formula, space group, system, theory, remark, result
amorphous In-Ga oxide (In:Ga = 2:1), -, "O atom (bonded to 2 In and 1 Ga; 3.21 Å from the defect) at an O vacancy (charge 0; the missing O was bonded to 2 In and 1 Ga; nearest metals In at 1.5 Å, In at 1.8 Å, Ga at 1.9 Å, Ga at 3.5 Å and In at 3.6 Å)", r²SCAN, not checked against measurements; a learned potential made the glass; with the core hole its sign may differ, initial-state O 1s binding-energy shift (relative to its element's mean in the defect-free film) -0.48 eV; initial-state O 1s binding-energy shift (relative to the same atom without the defect) -0.12 eV
PF3 adsorbed on Rh(211), -, -, r2SCAN+rVV10//rev-vdW-DF2, the same calculation in rev-vdW-DF2 missed its lab check on binding energies; the slab's lower magnetic state isn't used, harmonic free energy of adsorption at 10 Pa (200 °C) -1.01 eV; harmonic free energy of adsorption at 10 Pa (300 °C) -0.76 eV; harmonic free energy of adsorption at 10 Pa (400 °C) -0.52 eV
interstitial-type H defect near the boundary of non-crystalline Hf₀.₅Zr₀.₅O₂ on non-crystalline SiO₂, -, "0.1 Å inside a-Hf₀.₅Zr₀.₅O₂ from interface 1, coordinated by 1 O (q = +1) or 1 Hf (q = -1)", HSE, one site in one model; includes a wider rearrangement of the stack; not converged with the cell's size; its depth differs with its charge; this method missed its lab check, effective correlation energy U (charge 0) -3.67 eV
ferroelectric orthorhombic hafnium(IV) oxide, -, "He at an interstitial site, in the lowest-energy configuration along its migration path", HSE, a rival form or path lies close; not checked against measurements, lowest principal value of the elastic dipole (positive if it expands the crystal) (charge 0) 4.3 eV; middle principal value of the elastic dipole (positive if it expands the crystal) (charge 0) 5.9 eV; highest principal value of the elastic dipole (positive if it expands the crystal) (charge 0) 7.7 eV
amorphous In-Ga-Zn oxide (In:Ga:Zn = 1:3:6), -, "H atom (neighbours In at 1.72 Å (which has 4 O); nearest O at 2.47 and 2.56 Å) at an O vacancy holding two H (charge 0; as two H on metals; the missing O was bonded to 1 In, 1 Ga and 2 Zn; nearest metals Ga at 1.8 Å, Zn at 1.8 Å, Zn at 2.5 Å, In at 2.9 Å and Zn at 3.5 Å)", r²SCAN, "such values missed their lab check, which had only other elements; a learned potential made the glass; includes a lasting rearrangement of the glass", quadrupole coupling C_Q of ²H 0.062 MHz; field-gradient asymmetry η 0.04
wurtzite AlN, P63mc, "Y on Al's site next to a vacancy of Al, net spin 1 μB at charge -2 and 0 μB at charge -3, in a metastable form at charge -2", DD-r2SCAN, "such barriers missed their lab check, and real ones can be far lower", classical capture barrier from the configuration-coordinate curves (electron capture at charge -2) 2.09 eV; Marcus capture barrier (electron capture at charge -2) 1.80 eV; Marcus capture barrier (hole capture at charge -3) 1.48 eV
"breaking of the Si-O bond in a cluster model of SiO₂, Si(OH)₃-OSiH₃, by HF with H₃O⁺ participation in the aqueous phase", -, "associative route in 1 M pre-associated etchant with 3 extra explicit solvent waters, an alternative to the lowest-lying route located", r2SCAN-D4/SMD//B3LYP-D4, this method missed its lab check, Gibbs energy barrier at 25 °C (largest rise from the reactants or any minimum reached first) 58.7 kJ/mol
Hf₀.₅Zr₀.₅O₂ (polar orthorhombic Pca2₁) doped with Dy on 12.5% of the cation sublattice and charge-balanced by vacancies on 3.12% of O sites, -, "stress-free, one Hf₁₄Zr₁₄Dy₄O₆₂ SQS, monodomain, 1 = long axis, 3 = polarization direction with fluorite as the nonpolar reference", GGA-PBEsol, not checked against measurements, piezoelectric constant d31 3.0 pm/V; piezoelectric constant d32 -3.5 pm/V; piezoelectric constant d15 4.6 pm/V; piezoelectric constant d24 11.4 pm/V
bare rutile GeO2(110), -, surface O atom (bonded to 3 Ge; 1.2 Å below the surface's top heavy atom; one of 12 alike), HSE06 ΔSCF on r2SCAN+rVV10 geometries, "its lab check passed, but had no case like this", "core-level O 1s binding energy (from the vacuum level, calibrated to one measured line) 538.56 eV; core-level O 1s binding-energy shift (relative to the substrate's own line) 0.50 eV"
C₂O₄²⁻ coordination to aqueous [Ru(C₂O₄)(H₂O)₄]⁺ forming [Ru(C₂O₄)₂(H₂O)₂]⁻ with loss of 2 H₂O, -, "ligand, in any protonation state: oxalate", PBE0-D3(BJ)/SMD//B3LYP-D4 with no outer waters, the same calculation in ωB97M-V/SMD missed its lab check; the method's mean absolute error on like measurements is 8.8 log units, log10 of the binding constant at 25 °C 20.4
fcc gold, -, "Au-vacancy-assisted migration of Au-site Al, path: the lowest for long-range travel", RPBE, -, migration barrier 0.35 eV
P42/mnm phase of SnO₂ containing 1.7×10²¹ cerium atoms per cm³ in place of 6.25% of its tin atoms, -, "periodically repeated neutral dopants, lattice constants fixed at the undoped r2SCAN values, no SOC", r²SCAN, not checked against measurements, "band velocity relative to the undoped band's (corrected for the array's band folding, conduction band, at the level that one electron per dopant would reach) 0.93; spectral weight kept by the unfolded band (conduction band, at the level that one electron per dopant would reach) 73 %; share of the band on Ce (conduction band, at the level that one electron per dopant would reach) 8.9 %; share of the band on the replaced atom before doping (conduction band, at the level that one electron per dopant would reach) 3.2 %"
bare Ru(0001) versus amorphous SiO2 with 4.1 OH per nm², -, "initial uptake of (ethylcyclopentadienyl)(pyrrolyl)ruthenium after the inhibitor acetylacetone (enol) (100 Pa; a full layer wherever it stays), precursor at 10 Pa", transition-state theory on rev-vdW-DF2//r2SCAN+rVV10 (no better than guessing on published processes), "this method missed its lab check on sticking probabilities; first steps on ideal surfaces, not a film's selectivity; one patch of a glass that a learned potential made; the slab has a lower form; this approach missed its lab check on selectivity; uptake on Ru(0001) is rough; uptake on SiO2 is rough", log10 of the uptake rate on Ru(0001) over that on SiO2 (250 °C) -10.8; log10 of the uptake rate on Ru(0001) over that on SiO2 (350 °C) -9.9
molybdenum, #229, "stretched along [211], otherwise unconstrained", r²SCAN, -, "transverse strain (along [01-1], at 15% tensile strain) -5.1 %; transverse strain (along [01-1], at 17.5% tensile strain) -6.1 %; transverse strain (along [01-1], at 20% tensile strain) -7.5 %; transverse strain (along [01-1], at 21.2% tensile strain) -8.2 %; transverse strain (along [01-1], at 22.5% tensile strain) -9.8 %"
Si(OH)₂(OSiH₃)(CH₂CH₂CH₂NH₂) + H₂O → Si(OH)₃(CH₂CH₂CH₂NH₂) + SiH₃(OH) (in water), -, "un-ionized molecules at 1 M in pure water, without explicit solvation", LC-ωPBE-D3(BJ)/SMD//B3LYP-D4, checked against only a few measurements, Gibbs energy of reaction at 25 °C 11.6 kJ/mol
excess Ru atom dissolved in OSG (SiCOH) with 1 methyl : 3 Si, -, "charge +1, Fermi level at the gap centre, ⟨lowest-energy site⟩ averaged over the simulation cells", HSE06 on r2SCAN geometries, not checked against measurements; the glass is a bond-switching model, solution energy (against a free Ru atom) -1.25 eV
OH-terminated α-cristobalite SiO₂(101) with 4.9 single Si-OH groups per nm², -, "band of the umbrella of CH3 bonded to N (2 modes per cell) at the reacting site after the step O-Hf(C5H5)(NMe2)2* → O-HfH(C5H5)(NMe2)* + MeN=CH2 (earlier: HfCp(NMe2)3 binds at O-H and loses NMe2 as HNMe2), computational cell 1.6 nm² in area", GGA-PBEsol, such values missed their lab check in r2SCAN+rVV10; the product may have lower forms, harmonic wavenumber (intensity-weighted mean) 1390 cm-1
Hf₀.₅Zr₀.₅O₂:Mg (3.12 cat%) in the monoclinic P21/c phase with compensating V_O on 1.56% of sites, -, "polar-phase (111) in-plane lattice, ε∥ = -1%, this phase in its lowest-energy epitaxial orientation, single quasirandom Zr₁₆Hf₁₅MgO₆₃ supercell", DFT-LDA, not checked against measurements; the monoclinic phase is strongly distorted, calculated band gap (counting any defect levels) 3.91 eV
melt-quenched amorphous InGaZnO₄ (quench rate 3 K/ps), -, "O atom (bonded to 2 In, 1 Ga and 1 Zn; 3.20 Å from the defect) at an O vacancy holding one H (charge +1; as H on metal; the missing O was bonded to 1 Ga and 2 Zn; nearest metals Ga at 1.5 Å, Zn at 2.0 Å, Zn at 2.6 Å, Ga at 2.9 Å and Ga at 2.9 Å)", r²SCAN, such values missed their lab check; a learned potential made the glass; includes a lasting rearrangement of the glass, quadrupole coupling C_Q of ¹⁷O 2.13 MHz; field-gradient asymmetry η 0.30
Ge4Se3S, P-1, "Cl on Se's site, an ordered alloy, on the 2i site with 3 Ge neighbours at a mean 2.56 Å", r2SCAN+rVV10 with HSE06 band edges, this method missed its lab check, transition level above valence band (+1/-1) 1.25 eV; transition level below conduction band (+1/-1) 0.21 eV
"wz-Al₀.₆₇Sc₀.₃₃N:Zn,Si with 2.08% Zn and 2.08% Si as percentages of all cation sites", -, "relaxed lattice parameters and positions (zero stress), one Al₃₀Sc₁₆SiZnN₄₈ SQS, no configurational averaging", r2SCAN+rVV10, -, mean Born effective charge of Al (perpendicular to c) 2.65 e; mean Born effective charge of Al (along c) 2.78 e; mean Born effective charge of Sc (perpendicular to c) 2.98 e; mean Born effective charge of Sc (along c) 3.25 e; mean Born effective charge of Zn (perpendicular to c) 1.76 e; mean Born effective charge of Zn (along c) 1.87 e
amorphous Ga-Zn mixed oxide with a molar Ga-to-Zn ratio of 1:5, -, "O atom (neighbours Ga at 1.91 Å (which has 4 O), Zn at 1.92 Å (4 O), Zn at 1.97 Å (3 O), Zn at 2.06 Å (3 O); 2.77 Å from the defect) at an O vacancy (charge 0; the missing O was bonded to 4 Zn; nearest metals Zn at 1.6 Å, Zn at 1.7 Å, Zn at 1.7 Å, Zn at 1.9 Å and Zn at 3.7 Å)", r²SCAN, such values missed their lab check; a learned potential made the glass, quadrupole coupling C_Q of ¹⁷O -3.61 MHz; field-gradient asymmetry η 0.53
wurtzite GaN with 16.7% Lu on the cation sublattice, -, "(0001) film, -1% biaxial strain, one Ga₄₀Lu₈N₄₈ SQS", r²SCAN, not checked against measurements, lattice constant a 3.240 Å; lattice constant c 5.282 Å
two-atom system of uncharged C and Xe in free space, -, "energies in the center-of-mass system, collision at zero impact parameter, lowest state found", scalar-relativistic Hartree-Fock, not checked against measurements, distance of closest approach (at 1000 eV) 0.4416 Å; distance of closest approach (at 3000 eV) 0.2779 Å